Computed values

crystal	symmetry	system	theory	remark	result
a-SiO2 surface, F surface density 4.1 nm⁻²	-	ligand transfer F* + AlCl3 → Cl* + AlFCl2, which hands Cl to a top Si atom (originally bonded to 3 O and 1 F), in-plane supercell area: 1.45 nm2	r²SCAN+rVV10	one patch of a glass that a learned potential made; the surface is metastable, as it has a lower form	ZPE correction to E_a (from the adsorbed state) -0.01 eV; zero-point energy correction to the transition-state energy, relative to the separated reactants 0.01 eV; zero-point vibrational energy correction to the adsorption energy before reaction 0.02 eV; zero-point energy correction to the reaction energy, from separated reactants to separated products -0.01 eV
amorphous HfO2 layer between (111)-oriented TiN electrodes with an additional 5.2 oxygen atoms per square nanometre	-	model's 50 O atoms bonded to three Hf in the amorphous HfO2 in a stack	PBEsol on r²SCAN geometries	atoms' shifts narrowly missed their lab check; one small model of the interface; the stack has a lower, rebuilt form; the shift's zero is unsure by a few tenths of an eV	mean initial-state ΔE_B(O 1s) relative to the mean E_B at 3–5.5 Å from the metal in amorphous HfO2 -0.22 eV; minimum initial-state O 1s core-level shift relative to the mean line in amorphous HfO2 3 to 5.5 Å from the metal -0.85 eV; max. initial-state O 1s BE shift vs. the mean BE in a-HfO2, 3–5.5 Å from the metal 0.13 eV
Ru2Al3	I4/mmm	Nb migration by the vacancy mechanism, on Al's site, paired with a vacancy of Al	PBEsol on r²SCAN geometries	not checked against measurements; a lower, disordered structure isn't counted; an upper bound; activation energies built on it missed their lab check	migration barrier within the (001) plane 1.18 eV; upper bound on the barrier to 3D long-range migration, E_m 3.88 eV; energy of the highest solute–vacancy exchange transition state above the lowest-energy solute–vacancy pair 1.07 eV
clean θ-TaN(0001) slab terminated in Ta	-	ordered monolayer of the thiol C8H18S (R-SH → RS* + ½ H2, R = octyl), packing density 5.38 molecules/nm², 2 per supercell	rev-vdW-DF2	this kind of calculation missed its lab check; such tilts were far too large	mean chain tilt from the substrate normal 28 degrees
hydroxylated α-Al2O3(0001), with 15.3 bridging OH per nm²	-	reaction O-ZnEt* + H2O → O-Zn(OH)* + C2H6 (co-reactant's ligand exchange; following O-H* + ZnEt2 → O-ZnEt* + C2H6; the grafted Zn is bonded to one O and two OH of the surface), 1.37 nm² cell	transition-state theory on RPBE//r²SCAN+rVV10	r2SCAN+rVV10 missed its lab check on barriers; the reference surface relaxed to a lower form	log10 k for the surface reaction of the adsorbed reactant (k in s⁻¹, 300 °C) 1.5
amorphous Ga-Zn-O with Ga:Zn = 5:1	-	O atom (bonded to 3 Ga; 3.53 Å from the defect) at an O vacancy (charge 0; the missing O was bonded to 2 Ga and 1 Zn; nearest metals Zn at 1.6 Å, Ga at 1.7 Å, Ga at 1.7 Å, Ga at 3.2 Å and Ga at 3.7 Å)	r2SCAN meta-GGA	such values missed their lab check; a learned potential made the glass	C_Q(¹⁷O) 4.98 MHz; η_Q 0.02
amorphous In-Ga-Zn-O (In:Ga:Zn = 1:4:1)	-	Zn atom (bonded to 4 O; 3.65 Å from the defect) at an O vacancy holding one H (charge +1; as H on metal; the missing O was bonded to 2 Ga and 1 Zn; nearest metals Ga at 1.9 Å, Ga at 1.9 Å, Zn at 2.3 Å, Zn at 3.6 Å and Zn at 3.7 Å)	r2SCAN meta-GGA	such values missed their lab check; a learned potential made the glass	QCC C_Q for Zn-67 41.1 MHz; η_Q 0.53
GaN (P63mc) with Hf on 2.78% of the Ga sites (1.2×10²¹ cm⁻³)	-	periodic array of neutral dopants, at the undoped r2SCAN lattice, no spin-orbit coupling	r2SCAN meta-GGA	not checked against measurements	rigid-band Fermi level above the CBM of the pristine host at the same electron density 1.338 eV; DOS at the Fermi level in the rigid-band approximation (undoped host, same electron density) 2e+21 per eV per cm³
surface reaction HCOOH(ads) → CHOH(ads) + O(ads) on Cp-covered Rh(211) (1.7 Cp nm⁻²)	-	periodic surface cell of 1.78 square nanometres	harmonic transition-state theory on optB88-vdW//rev-vdW-DF2	the same calculation in rev-vdW-DF2 missed its lab check on clean surfaces' barriers; the barrier may be too high, as the path starts above the reactants' lowest state; the search may have missed a lower arrangement of the layer; any barrier to entering the layer is left out	log10 of the probability of reaction per impinging gas molecule at 300 °C, provided the layer does not block it -5.5
reaction Ni(Me-amd)2* → Ni(CH3NC(CH3)NCH2)(Me-amd)* + H* on Ni/Si-terminated NiSi(111) precovered with 7.8 Ni per nm²	-	1.54 nm² cell, Me-amd: N,N'-dimethylacetamidinate	harmonic transition-state theory on r²SCAN+rVV10//rev-vdW-DF2	the same calculation in rev-vdW-DF2 missed its lab check on clean surfaces' barriers; the surface itself rearranges; may be too fast, as any rise to the separated fragments isn't counted	decadic logarithm of the forward rate coefficient in s⁻¹ at 200 °C 6.3; decadic logarithm of the forward rate coefficient in s⁻¹ at 300 °C 7.1; decadic logarithm of the forward rate coefficient in s⁻¹ at 400 °C 7.7; base-10 logarithm of the reactive sticking coefficient at 300 °C 0.0
Hf0.5Zr0.5O2/SiO2/Si(001)	-	Zr atom (bonded to 6 O at 2.03 to 2.28 Å and 1 H at 2.05 Å; bonded to the added H; 5.0 Å into the amorphous Hf0.5Zr0.5O2 from the SiO2/Hf0.5Zr0.5O2 interface nearest the channel's upper face) at interstitial H (charge -1; 4.7 Å into the amorphous Hf0.5Zr0.5O2 from the SiO2/Hf0.5Zr0.5O2 interface nearest the channel's lower face) in a stack	HSE06 hybrid DFT	one small model of the interface	ground-state intrinsic atomic orbital (IAO) charge on the zirconium atom 1.54 e
the reaction Al(N(CH3)2)(Cp)* → Al(N(CH3)2)* + (Cp)* on Al-terminated Ni2Al3(10-11)	-	-	harmonic transition-state theory on rev-vdW-DF2	this method missed its lab check on barriers	decadic logarithm of the forward rate coefficient in s⁻¹ at 200 °C 6.5; decadic logarithm of the forward rate coefficient in s⁻¹ at 300 °C 7.8; decadic logarithm of the forward rate coefficient in s⁻¹ at 400 °C 8.7; log10 of the reverse rate constant in s⁻¹ at 300 °C, per site at unit coverages 5.4
H/Si(100)-(2×1) with H-Si-Si-H dimers	-	etch step H2O2(g) → H2O (near the surface, with no covalent bond to it) + O (on a further Si and a further Si), with the surface's Si-Si parted (the first reaction of H2O2 near the Si-Si dimer bond of (*Si)2(*SiH)SiH; biaxially strained by -2%), lateral cell size: 1.14 nm²	HSE06-D3(BJ)//r²SCAN+rVV10	its k-points omit Γ, so the gap may be too wide	calculated thin-slab bandgap (before the etch step, surface states included) 2.12 eV; vacuum-aligned HOMO level of the starting slab -5.30 eV; vacuum-referenced lowest unoccupied eigenvalue of the slab prior to the step -3.18 eV; calculated electronic band gap of the thin slab in the transition structure, with surface states included 1.53 eV; calculated E_gap (thin slab, incl. surface states, products adsorbed) 2.08 eV
regular near-interface Si-N bond for nitrided SiO2 on polar-face 4H-SiC	-	0.3 Å into the amorphous SiO2 from interface 1, the Si face, (0001), of 4H-SiC against nitrided SiO2, total charge 0, reaction: among the atoms of Si-N + HCl, a step that breaks Si-C and Cl-H and forms Si-Cl, Si-C and N-H	RPBE	one path at one site in one model; a more direct path may be much lower; more than one step, with one saddle converged; not checked against measurements	barrier height for the reverse reaction 1.94 eV
wurtzite AlN	P63mc	Fe on Al's site, charge -1, spin 2, about Cs symmetry, nucleus: Al with 4 N at 1.84 to 1.91 Å, 3.11 Å from the atom with the most spin, mean of 2 alike	r²SCAN on HSE06 geometries	the isotropic part lacks core polarization	²⁷Al Fermi contact coupling A_iso 2.18 MHz; ²⁷Al dipolar hyperfine coupling b (A_∥ = a_iso + 2b) 0.57 MHz
Rh at the Σ3 (112)[1-10] symmetric tilt grain boundary in bcc Mo	-	substituting on the most open Mo site, one solute atom per 0.73 nm²	r2SCAN meta-GGA	this method missed its lab check	segregation energy relative to a substitutional site in bulk Mo (negative = favorable segregation) -0.49 eV
Ge(110), with one H on each top Ge atom	-	etch step (*Ge)(*GeH)2Ge(NH2) + HF(g) → (*Ge)(*GeH)GeF(NH2) + *GeH2 (HF breaking the Ge-Ge chain bond), 1.36 nm² cell	RPBE//r²SCAN+rVV10	not checked against measurements	adsorption energy of the pre-reaction complex (negative if exothermic) -0.42 eV; relative energy of the product (separated reactants = 0) 1.28 eV; reaction energy from separated reactants to product at the most favorable site found 1.11 eV
hydroxylated monoclinic HfO2(-111) surface (2.3 terminal OH/nm², 2.3 bridging OH/nm²)	-	surface Hf atom (bonded to 6 O, and to N of the adsorbate; 1.5 Å below the adsorbate-free surface's top heavy atom) beside intact adsorbed HNEt2, areal coverage of 0.76 per square nanometer	r²SCAN on r²SCAN+rVV10 geometries	-	Q_Bader of Hf (ground state) 2.66 e; final-state partial charge on Hf from Bader analysis, including the charge of the core hole 2.78 e
amorphous In-Ga-Zn-O (In:Ga:Zn = 2:1:3)	-	O atom (neighbours Zn at 2.10 Å (which has 5 O), In at 2.19 Å (5 O), In at 2.21 Å (5 O), In at 2.48 Å (6 O), In at 2.53 Å (6 O)), sample 7, generated by quenching, no defect introduced, smeared by 1 eV, energy axis anchored to the peak position measured for ZnO	r²SCAN with half a core hole	such values missed their lab check; a learned potential made the glass	photon energy at which the O K-edge absorption cross section first reaches 0.25 Mb 531.42 eV; intensity-weighted mean energy of the O K-edge absorption (528–548 eV) 537.93 eV; 1st peak energy in O K-XANES (of 2 peaks) 533.2 eV; O K-edge absorption peak energy (2nd of 2 peaks) 538.1 eV
rutile SnO2	-	Fe_Sn, defect conc. 1E20/cm3, q = -1, 5 unpaired e⁻, directional avg., excl. free-carrier scattering	PBEsol (partly with r²SCAN force constants) + T-matrix and Boltzmann transport	the same calculation in r2SCAN missed its lab check on dopants that give free carriers; the defect's scattering is probably a little low; leaves out scattering by the defect's spin or reorientation	lattice thermal conductivity suppression (1 − κ_L/κ_L,0) at 300 K 7.9 %; added lattice thermal resistivity Δ(1/κ_L) at 300 K 2.2 m K/kW
amorphous In-Ga oxide (In:Ga = 1:1)	-	O atom (bonded to 2 In and 1 Ga; 2.73 Å from the defect) at two interstitial H from a split H2 (charge 0; as one H on metal and a hydroxyl; the metals nearest to either H are In at 1.8 Å, Ga at 2.3 Å, In at 2.7 Å, In at 2.7 Å and In at 2.8 Å)	HSE06 on r²SCAN geometries	such values missed their lab check; a learned potential made the glass; the sign means little, as η is near 1	C_Q(¹⁷O) 4.64 MHz
one O atom on free-standing graphene with a Stone-Wales defect	-	at the transition state for passing through	r²SCAN+rVV10	bonds of the sheet break open	total magnetization 0.00 μ_B
β-Ga2O3	-	K_Ga, charge +1, spin 3/2, on the Ga site with 4 O at a mean 1.84 Å, about C1 symmetry, nucleus: Ga with 6 O at 1.93 to 2.09 Å, 1.98 Å from the atom with the most spin	DD-PBE0 on HSE06 geometries	a lower, rearranged state exists	e²qQ/h for ⁶⁹Ga 12.4 MHz; Voronoi atomic spin population ρ -0.008 electrons
amorphous In-Ga-O with In:Ga = 2:1	-	O atom (neighbours Ga at 1.91 Å (which has 5 O), In at 2.04 Å (5 O), In at 2.07 Å (5 O); 3.92 Å from the defect) at an O vacancy (charge +2; the missing O was bonded to 3 In and 1 Ga; nearest metals Ga at 1.8 Å, In at 2.1 Å, In at 2.1 Å, In at 2.6 Å and Ga at 3.8 Å), 1 eV broadening applied, energy calibrant: measured ZnO peak	r²SCAN with a full core hole	not checked against measurements; a learned potential made the glass; includes a lasting rearrangement of the glass	peak absorption cross section at the oxygen K edge (1st peak out of 4) 1.00 Mb; σ_abs at O K-edge peak 2 of 4 0.78 Mb; oxygen K-edge X-ray absorption cross section at peak 3 of 4 0.68 Mb; absolute height of the 4th of 4 oxygen K-edge XAS peaks 0.46 Mb